formula & system & theory & remark & nuclear quadrupole coupling constant C_Q of ⁷¹Ga [MHz] \\
\hline
amorphous InGaZnO₄ cooled from the melt at 270 K/ps & Ga atom (bonded to 5 O; 3.22 Å from the defect) at interstitial H (charge -1; as a hydroxyl; nearest metals Ga at 2.4 Å, In at 2.6 Å, In at 2.6 Å, Zn at 3.0 Å and Ga at 3.2 Å) & HSE06 on r2SCAN geometries & such values missed their lab check; a learned potential made the glass; it may ionize in a larger cell; metals trap two of the electrons, and in HSE06 such forms are almost never as stable as charge +1; includes a lasting rearrangement of the glass & -14.7 \\